r2SCAN+U run on Li2TiO3 (Imm2, no. 44) finished: rigidity modulus = 87 GPa, Young modulus = 210 GPa
r2SCAN+rVV10 run on sulvanite-type Cu3VTe4 (P-43m), (211) surface (remark: may be polar) finished: surface energy σ = 0.72 J/m^2
r²SCAN run on Pd5Al3 (Pbam), (201) surface finished: surface energy σ = 1.51 J/m^2
r²SCAN run on Y5C3 (R-3m) finished: mass per unit volume = 4.57 g cm⁻³, decomposition energy ΔE_d (compound minus competing phases) = 13 meV atom⁻¹, cohesive energy = 5.85 eV per atom, density of states at the Fermi level = 0.35 per eV per atom
PBEsol run on Nb2Be17 (R-3m, no. 166) finished: bulk elastic modulus = 144 GPa; vs experiment: bulk modulus 141 GPa (hR19)
rev-vdW-DF2 run on (SF3)(BF4) (P212121) finished: formation energy = -2.24 eV per atom; vs experiment: (SF3)(BF4) (phase not stated): formation enthalpy -2025 kJ/mol, or -2.332 eV/atom (298 K)
G0W0 from r2SCAN run on V2O5 (P4/n, no. 85) finished: G₀W₀ conduction-band complexity factor = 3.4, G₀W₀ conduction-band effective mass in the light-mass direction = 0.98 m₀, assured electron complexity factor (G0W0) = 2.2, assured electron density-of-states effective mass (G0W0) = 2.25 m₀
r2SCAN+U run on Ag3CuO6 (P1, no. 1) finished: formation energy = -0.21 eV per atom
r2SCAN+rVV10 run on LiBeSb (P6_3mc, no. 186) finished: bulk elastic modulus = 60 GPa
r²SCAN run on NaMg5B10C2 (Amm2, no. 38) finished: mass per unit volume = 2.74 g cm⁻³, cohesive energy = 4.92 eV per atom, density of states at the Fermi level = 0.151 per eV per atom
HSE06 run on SrZnO2 (P3m1) finished: n-type Fermi surface complexity factor N_v*K* from HSE06 = 1, m_e* (HSE06, lightest direction) = 0.31 m₀, m_e* (HSE06, heaviest direction) = 0.46 m₀, assured n-type complexity factor calculated with the HSE06 hybrid functional = 1, assured DOS mass m_d* for electrons from HSE06 = 0.34 m₀, smallest HSE06 direct gap between the first and second conduction bands near the band edge = 4.45 eV
r2SCANh run on Rb2CdSiTe2Se2 (Fmm2, no. 42) finished: cell volume per atom = 32.9 Å³/atom
Meep, on r2SCAN+rVV10 run on GaGe2Bi (I-42d, no. 122) finished: dense L/S contrast of the mask = 92.1 %, mask-induced best-focus difference between two pitches = 15.1 nm
r²SCAN run on CdIn2TiO6 (R3, no. 146), (10-17)-oriented surface (remark: may be polar) finished: surface energy σ = 1.27 J/m^2
r²SCAN run on rock-salt InP (Fm-3m), spin-orbit: if heavy finished: logarithmic average phonon frequency ω_log in r2SCAN, including any spin-orbit correction = 14.0 meV, intrinsic London penetration depth from r²SCAN, with any correction for spin-orbit coupling = 46 nm, ξ_0 (clean limit, r2SCAN + any SOC correction) = 37 nm, relative width of the superconducting gap distribution on the Fermi surface in r2SCAN, with any spin-orbit coupling correction = 65 %, r2SCAN λ⟨ω²⟩ with spin-orbit correction where applied = 314 meV², clean-limit depairing current density = 128 MA/cm²
PBEsol run on YInSn2 (P4/mmm, no. 123), (212)-oriented surface finished: vacuum work function = 3.88 eV
r²SCAN run on LiCu3S8 (R-3, no. 148) finished: mass per unit volume = 3.82 g cm⁻³, decomposition energy ΔE_d (compound minus competing phases) = 32 meV atom⁻¹, cohesive energy = 3.36 eV per atom, density of states at the Fermi level = 0.54 per eV per atom
r²SCAN run on ZnBe15O16 (P3m1) finished: bulk elastic modulus = 217 GPa
r²SCAN run on PtSnS (Pca21) finished: net magnetization = 0.00 μB per atom
PBEsol with the coupling to phonons run on Pd4Be7Si (P-3m1, no. 164) finished: Sommerfeld coefficient = 12.29 mJ/(mol K²)
r²SCAN run on Sr(NH2)2 (P2_1/c, no. 14) finished: ε_∞ (r2SCAN) = 2.72
HSE06 run on K10Zn4Ge4Se3S14 (Imm2) finished: computed E_g = 2.96 eV
r²SCAN run on Tl3Ti(AsO4)3 (P2_13, no. 198) finished: mass per unit volume = 6.29 g cm⁻³, decomposition energy ΔE_d (compound minus competing phases) = 22 meV atom⁻¹, cohesive energy = 4.33 eV per atom
r²SCAN run on In3Ga4 (Pbcm) finished: cell volume per atom = 21.8 Å³/atom